Within r²SCAN, ScPdGa₂ in Cmcm is found to have a plasma energy of 4.38 eV, a square root of the mean-square Fermi velocity of 5.59 ×10⁵ m/s, a ρ_0 × λ of 15.0 ×10⁻¹⁶ Ω m², a minimum plasma frequency of 4.18 eV, a largest principal value of ω_p of 4.76 eV and a ρ × λ (best axis) of 12.4 ×10⁻¹⁶ Ω m².
ScPdAl4 in Cmcm was studied in r²SCAN (remark: metallic, and in good metals electrons carry most of the heat), where its K/G equals 1.97, its compressional wave velocity equals 6.45 km s⁻¹, its transverse elastic wave velocity v_t equals 3.55 km s⁻¹, its average speed of sound equals 3.96 km s⁻¹, its Debye temperature T_D equals 456 K and its lower limit of lattice thermal conductivity equals 1.1 W/m-K.
Sc₃IBr₇ in Cm was studied in r²SCAN+rVV10, where its magnetic moment per atom equals 0.1 μB/atom.
Y₂ScPd₅Al₂ in P4/mbm was studied in r²SCAN, where its interband ε_2 at 0.5 eV equals 77, its interband ε_2 at 0.75 eV equals 31, its interband ε_2 at 1 eV equals 27, its interband ε_2 at 1.25 eV equals 16, its interband ε_2 at 1.5 eV equals 11 and its interband ε_2 at 2 eV equals 8.1.